First-principles data

r2SCAN+rVV10 gives CsBrF2 [C2/m] an atomic volume of 22.7 Å3/atom. r2SCAN meta-GGA predicts that monocalcium aluminate [P6_3] has a calculated Kane energy parameter of the lowest vertical band-to-band transition of 0.00 eV. r2SCAN meta-GGA gives O3-sodium cobalt oxide [R-3m] an atomic volume of 9.3 Å3/atom. r2SCAN meta-GGA predicts that gahnite (zinc aluminate) has a mass per unit volume of 4.62 g/cc, a formation energy ΔEcp relative to the most competing phases of -66 meV/atom and a cohesive energy of 5.76 eV atom⁻¹. In experiments on it, the density is 4.55 g/cm³ (gahnite). DFT (PBEsol) predicts that the Sc-Nb-Ru compound ScNb2Ru3 [P-3m1] has an ω_log of 16.6 meV, a defect-free London length λL of 62 nm, a coherence length ξ of the defect-free superconductor of 175 nm, a superconducting gap anisotropy on the Fermi surface of 100 % and a λ⟨ω²⟩ of 180 meV². HSE06 hybrid DFT gives tellurium tetrafluoride [P2_12_12_1] a calculated bandgap energy of 5.67 eV. r2SCAN meta-GGA predicts that LaNiSbH2 [P63/mmc] has a net magnetic moment μ of 0.00 Bohr magnetons per atom. PBE0 gives CsMoO2(AsO4) [Fddd] an E_form of -1.76 eV atom⁻¹. r2SCAN meta-GGA predicts that copper scandium aluminum oxide (CuScAlO4) [Cm] has a mass per unit volume of 4.44 g/cc, a formation energy ΔEcp relative to the most competing phases of 111 meV/atom, a cohesive energy of 5.93 eV atom⁻¹ and a density of states at the Fermi level of 0.18 per eV per atom. r2SCAN, of the electrons alone, at long wavelengths predicts that NaH2S(SeH) [Cc] has an optical refractive index of 1.737 and an optical anisotropy Δn of 0.076. DD-r2SCANH predicts that K2TiF6 [P-3m1] has a minimum direct energy gap less the fundamental gap with the dielectric-dependent hybrid DD-r²SCANH of 0.00 eV. r2SCAN meta-GGA gives B2 CaPd an E_form of -0.66 eV atom⁻¹.